Crystal	Symmetry	Case	Theory	Remark	Result
atomic H adsorbed on Si-terminated C54-TiSi2(111) precovered with 17.6 H per nm²	-	in-plane cell area 1.36 nm²	rev-vdW-DF2	the surface itself rearranges; the layer has a lower arrangement that the search missed; the search may have missed a lower arrangement of the layer; may include a further rebuilding of the surface	d_min(H–Si), adsorbate H to surface Si 1.65 Å; d_min(H–Ti), adsorbate H to surface Ti 1.85 Å
Si	-	tin–nickel defect pair (Sn_{Si}–Ni_{i}), charge +1, spin 1/2, about Cs symmetry, nucleus: Sn with 4 Si at 2.51 to 2.66 Å and 1 Ni at 2.52 Å, part of the defect, 2.52 Å from the atom with the most spin	r2SCAN on HSE06 geometries	sensitive to the k-mesh; the isotropic part lacks core polarization	isotropic ¹¹⁹Sn hyperfine coupling constant A_iso -28.5 MHz; anisotropic ¹¹⁹Sn hyperfine coupling constant b (A∥ = a + 2b) -86.3 MHz
gaseous AlMe(hfac)	-	name: (hexafluoroacetylacetonato)(methyl)aluminium	G0W0@ωB97X-D3(BJ)//ωB97X-D3(BJ)	not checked against measurements	electron binding energy of occupied level 7, numbered downward from the highest with degenerate levels taken together 14.3 eV; electron binding energy of occupied level 8, numbered downward from the highest with degenerate levels taken together 14.6 eV; electron binding energy of occupied level 9, numbered downward from the highest with degenerate levels taken together 14.7 eV; electron binding energy of occupied level 10, numbered downward from the highest with degenerate levels taken together 14.8 eV; electron binding energy of occupied level 11, numbered downward from the highest with degenerate levels taken together 15.1 eV; electron binding energy of occupied level 12, numbered downward from the highest with degenerate levels taken together 15.1 eV
bare HfO2(-111) (monoclinic)	-	reaction GaMe3 → GaMe2* + Me* (dissociative adsorption), in-plane supercell area of 1.31 nm²	r2SCAN+rVV10	this method missed its lab check on barriers; the saddle may be that of another motion	activation energy from the adsorbed state 0.46 eV; transition-state energy relative to the separated reactants -1.17 eV; reverse barrier height 0.11 eV
amorphous InGaO_x (In/Ga = 1/2)	-	O atom (of a hydroxyl; neighbours Ga at 1.95 Å (which has 5 O), Ga at 2.06 Å (5 O), In at 2.39 Å (6 O); H at 0.973 Å; 0.97 Å from the defect) at interstitial H (charge +1; as a hydroxyl; nearest metals Ga at 2.3 Å, Ga at 2.4 Å, In at 2.8 Å, Ga at 3.0 Å and Ga at 3.0 Å)	HSE06 ΔSCF on r2SCAN geometries	a learned potential made the glass; without the cell's charged background, about 0.2 eV higher per unit of positive charge	O 1s binding energy relative to the average for oxygen in the defect-free film 1.66 eV
GaP	-	ruthenium substitutional on gallium, lowest-energy configuration for each charge state	DFT (r2SCAN)	not checked against measurements	one third of the trace of the isotropic elastic dipole tensor, Tr(P)/3, in the +1 charge state with the Fermi energy at the valence-band edge (positive if the defect expands the lattice) -1.7 eV
bixbyite In2O3	#206	molybdenum–vacancy defect pair (Mo_{In}–V_{In}), In sites with 6 O ligands, mean bond length 2.19 Å, and 6 O ligands, mean bond length 2.19 Å, net spin moment 1 μB when the charge is +3 and 0 μB when it is +2	r2SCAN + one-dimensional multiphonon theory with HSE06 coupling	one charge is never the lowest (negative U); a lower electronic state was found; other routes probably dominate; such values missed their lab check badly, and real capture can be far faster	electron capture cross-section σ_n at 300 K via direct multiphonon emission, defect charge q = +3 before capture 4.1e-15 cm²
an O vacancy holding one H in amorphous In-Sn oxide (In:Sn = 9:1)	-	Fermi level at the conduction band minimum, against ½O2 and ½H2	HISS	a learned potential made the glass; not checked against measurements; some of its traps are shallow in r2SCAN, and may ionise in a larger cell; at some sites another trap is over 1 eV lower	standard deviation of the defect formation energy across sites (q = -1) 1.15 eV
In-Ga-Zn oxide (amorphous, 1:1:4 metal atomic ratio)	-	Zn atom (bonded to 4 O and 1 H; to 4 O without the defect; 2.19 Å from the defect) at an O vacancy holding two H (charge 0; as two H on metals; the missing O was bonded to 1 In, 1 Ga and 2 Zn; nearest metals Ga at 1.8 Å, Zn at 2.1 Å, In at 2.4 Å, Zn at 2.6 Å and Ga at 3.3 Å)	DFT (r2SCAN)	not checked against measurements; a learned potential made the glass; with the core hole its sign may differ	ΔE_B(Zn 1s, initial state) with respect to the pristine-film Zn average 0.03 eV; Zn 1s binding energy shift in the initial-state approximation, relative to the same atom without the defect 0.00 eV
(110) surface of germanium with one H atop every top-layer Ge atom	-	etch step Cl2(g) → Cl (on a further H) + Cl (on the site's own Ge and its neighbour Ge), with the surface's Ge-Ge (the named bond) and Ge-Ge and Ge-H parted, which frees HCl (the first reaction of Cl2 near the Ge-Ge back bond of (*Ge)(*GeH)GeCl2; once the site has reacted with 1 HCl), surface area of 1.36 nm² per cell	transition-state theory on HSE06-D3(BJ)//r2SCAN+rVV10	r2SCAN+rVV10 missed its lab check on barriers; a lower path may exist; another bond may react more easily	log10 of the rate in s⁻¹ at which a free site reacts over the barrier with the gas at 1 Torr, 25 °C -0.7; log10 of the rate in s⁻¹ at which a free site reacts over the barrier with the gas at 1 Torr, 250 °C 0.8; log10 of the rate in s⁻¹ at which a free site reacts over the barrier with the gas at 1 Torr, 600 °C 1.7; log10 of the rate constant (s⁻¹) from the adsorbed state at 25 °C 4.9; log10 of the rate constant (s⁻¹) from the adsorbed state at 250 °C 8.1; log10 of the rate constant (s⁻¹) from the adsorbed state at 600 °C 9.8
surface site with coordination number 5 on α-AlF3(01-12)	-	ligand transfer F* + SiHCl(CH3)2 → H* + SiFCl(CH3)2, which hands H to a top Al atom (originally bonded to 5 F), surface area of 1.92 nm² per cell	r2SCAN+rVV10	-	q_Bader(Al, reacting atom) at the TS 2.58 e; q_Bader(F, reacting atom) at the TS -0.92 e; q_Bader(Si, reacting atom) at the TS 2.96 e; q_Bader(H, reacting atom) at the TS -0.70 e
gas-phase protolysis TiCpCl2F + HF → TiCpClF2 + HCl	-	-	ωB97X-D3(BJ)	-	ΔS_rxn at 298 K and 1 bar 0.2 J/(mol K); zero-point energy correction to the reaction enthalpy -4.5 kJ mol⁻¹